With HSE06, on the structure from r2SCAN, we obtain for EuSO4 (space group I41/a) an optical dielectric constant ε_∞ calculated with HSE06 of 2.93.